Computed values

compound	symmetry	system	theory	remark	energy of substitution [eV]
NaYS2	R-3m	Sr substituting for Na, 1 in 7	PBE	-	-0.78
RhCo<sub>3</sub>Si<sub>4</sub>	No. 146	substitutional germanium impurity at the silicon site (GeSi) (next to 6 Co, 1 Rh and 6 Si), substitution level 1/16	rev-vdW-DF2	doubtful: it includes the strain energy of another functional's geometry	0.91
In<sub>5</sub>PAs<sub>4</sub>	No. 8	substitutional gallium impurity at the indium site (GaIn) (site 2 of 5), substitution level 1/15	PET-OMAD-S+D3(BJ) (machine-learned potential)	-	-0.23
SnSi<sub>5</sub>	No. 10	substitutional antimony impurity at the tin site (SbSn), substitution level 1/4	RPBE	doubtful: it includes the strain energy of another functional's geometry	0.43
chalcopyrite copper gallium diselenide	-	substitutional lead impurity at the gallium site (PbGa), substitution level 1/8	PBE+D3(BJ)	doubtful: it includes the strain energy of another functional's geometry	1.48
Ge<sub>5</sub>Si<sub>7</sub>	No. 1	substitutional aluminum impurity at the germanium site (AlGe) (site 5 of 5), substitution level 1/10	r²SCAN	doubtful: it includes the strain energy of another functional's geometry	0.77
In4SbP3	P-43m	Ge substituting for Sb, 1 in 4	rev-vdW-DF2	doubtful	0.65
Ge6SiC	P3m1	Ga substituting for Ge (site 3 of 6), 1 in 24	MACE-MPA-0 (machine-learned potential)	-	0.07
tungstenite (tungsten disulfide)	No. 194	substitutional gallium impurity at the tungsten site (GaW), +4.5% biaxial strain in the (0001) plane, 1/8 doping	PBE+D3(BJ)	-	3.69
beta-indium monoselenide	No. 194	substitutional arsenic impurity at the selenium site (AsSe), substitution level 1/16	MACE-MPA-0+D3(BJ) (machine-learned potential)	-	1.45
Ge4SSeTe2	Pm, no. 6	Cl_Se defect, substitution level 1/4	PBEsol	-	0.26
SnGe2SeTe2	P3m1	P substituting for Se, 1 in 4	LDA	doubtful: it includes the strain energy of another functional's geometry	0.82
ZnSnPAs	No. 25	substitutional aluminum impurity at the zinc site (AlZn), substitution level 1/8	PBE	-	-0.07
W<sub>2</sub>Mo<sub>2</sub>SSe<sub>7</sub>	No. 6	substitutional phosphorus impurity at the selenium site (PSe) (site 5 of 7), substitution level 1/14	PBE+D3(BJ)	-	1.18
In<sub>4</sub>AlSb<sub>5</sub>	No. 8	substitutional silicon impurity at the indium site (SiIn) (site 1 of 4), substitution level 1/12	r2SCAN+rVV10	doubtful: it includes the strain energy of another functional's geometry	1.43
NaLiNb2Br12	Pc	Te substituting for Br (site 4 of 12), 1 in 24	LDA	doubtful: it includes the strain energy of another functional's geometry	2.48
Mg3SSeTe	Imm2	bromine substituting for sulfur (Br(S)), substitution level 1/5	r²SCAN	-	2.04
alpha-tin	No. 227	phosphorus substitutional (PSn), substitution level 1/32	LAK	doubtful: it includes the strain energy of another functional's geometry	0.66
SnSiGe<sub>2</sub>	No. 160	substitutional gallium impurity at the tin site (GaSn), substitution level 1/7	RPBE	doubtful: it includes the strain energy of another functional's geometry	-0.20
Ge<sub>3</sub>Si	No. 186	substitutional phosphorus impurity at the germanium site (PGe) (next to 4 Ge), substitution level 1/24	PET-OMat-S (machine-learned potential)	-	0.20
MgZnTe2	R3m	Al substituting for Zn, 1 in 7	PBEsol	-	1.13
defect chalcopyrite ZnGa2Te4	I-4	In substituting for Ga (site 1 of 2), 1 in 10	PBE	doubtful	0.07
MoAl5	P-1	Cd substituting for Al (next to 9 Al and 3 Mo), 1 in 30	PBE	-	0.90
hafnium ditelluride	No. 164	substitutional titanium impurity at the hafnium site (TiHf), substitution level 1/9	PET-OMat-S (machine-learned potential)	doubtful: it includes the strain energy of another functional's geometry	0.50
zinc-blende CdSe	F-43m	P substituting for Se, 1 in 16	LDA	-	1.87
Y<sub>2</sub>GaAlN<sub>4</sub>	No. 10	substitutional titanium impurity at the gallium site (TiGa), substitution level 1/4	PBEsol	doubtful	-3.13
MgCd<sub>3</sub>S<sub>4</sub>	No. 11	substitutional phosphorus impurity at the sulfur site (PS) (next to 6 Cd), substitution level 1/16	PBEsol	-	2.02
VGe3	Pm-3n	Si substituting for Ge, 1 in 24	PBE	-	-0.02
Si<sub>2</sub>CGe	No. 156	substitutional boron impurity at the silicon site (BSi) (4-fold site), substitution level 1/18	PBE	doubtful: it includes the strain energy of another functional's geometry	-0.93
zinc iodide	-	substitutional sulfur impurity at the iodine site (SI) in a sheet, substitution level 1/24	r²SCAN	-	1.44
manganese(II) oxide	No. 166	substitutional chlorine impurity at the oxygen site (ClO), substitution level 1/14	vdW-DF	doubtful: it includes the strain energy of another functional's geometry	3.59
AgPAsI	No. 25	substitutional sulfur impurity at the arsenic site (SAs), substitution level 1/8	PBEsol	-	-0.85